{"compound": "MoCl5 on a Si(100)-(2×1) slab whose dimers each hold one NH2 and one H, with all NH2 on the same side of the row", "system": "coverage 0.85 per nm², intact", "method": "ωB97M-V//r²SCAN+rVV10", "remark": "not checked against measurements; partly dissociated, with a bond stretched by over 18%; a bond of the surface opens", "E_ads (negative for stable adsorption) [eV]": -2.65}
{"compound": "N2H4 on (1×1)-H/Ru(0001), H at fcc sites", "system": "coverage 0.99 per nm², intact", "method": "RPBE", "remark": "not checked against measurements", "E_ads (negative for stable adsorption) [eV]": 0.02}
{"compound": "N2H4-adsorbed hydroxylated m-HfO2 (-111) surface, 2.3 bridging and 2.3 terminal OH groups/nm²", "system": "coverage 0.76 per nm², intact", "method": "RPBE-D3//r²SCAN+rVV10", "remark": "not checked against measurements", "E_ads (negative for stable adsorption) [eV]": -1.53}
{"compound": "N2/δ-Ni2Si(100) (Ni-terminated, axes b < a < c)", "method": "RPBE//rev-vdW-DF2", "remark": "the same calculation in rev-vdW-DF2 missed its lab check", "adsorption energy (negative values indicate binding) [eV]": -0.56, "formation energy referenced to gas-phase NH3 and H2 [eV]": 1.05}
{"compound": "SiH2Cl2 adsorbed on fluorinated bixbyite In2O3(111) with 3.4 bridging F per nm²", "system": "coverage 0.56 per nm², intact", "method": "HSE06-D3//r²SCAN+rVV10", "remark": "not checked against measurements; partly dissociated, with a bond stretched by over 18%; at best metastable, as a reacted form is lower in r2SCAN+rVV10; a bond of the surface opens", "E_ads (negative for stable adsorption) [eV]": -1.58}
{"compound": "CH2NH adsorbed on the Hf/N-terminated HfN(100) surface", "method": "RPBE//rev-vdW-DF2", "remark": "the same calculation in rev-vdW-DF2 missed its lab check", "adsorption energy (negative values indicate binding) [eV]": -1.45, "formation energy w.r.t. CH4(g) + NH3(g) + H2(g) [eV]": 1.00}
{"compound": "H2O adsorbed on bare cubic TaN(100), distorted", "system": "coverage 0.65 per nm², intact", "method": "vdW-DF2", "remark": "the same calculation in r2SCAN+rVV10 missed its lab check; the thin slab distorts; the surface is metastable, as it has a lower form; at best metastable, as a reacted form is lower in r2SCAN+rVV10", "E_ads (negative for stable adsorption) [eV]": -0.83}
{"compound": "HCOOH adsorbed on AlN(0001), with NH2 on three in four of the top Al atoms and NH3 on the rest", "system": "coverage 1.00 per nm², intact", "method": "rev-vdW-DF2//r²SCAN+rVV10", "remark": "not checked against measurements; the slab has an unscreened polarization field; at best metastable, as a reacted form is lower in r2SCAN+rVV10", "E_ads (negative for stable adsorption) [eV]": -0.56}